First-principles data

formula & space group & theory & density [g/cm3] & nearest-neighbor distance averaged over all atoms [angstrom] & unit-cell parameter a [angstrom] & b [angstrom] & lattice parameter c [angstrom] & mean nearest-neighbour distance of C [angstrom] \\
\hline
La2Co2BC3 & P1 & r2SCAN & 6.632 & 1.885 & 3.866 & 3.941 & 7.440 & 1.410 \\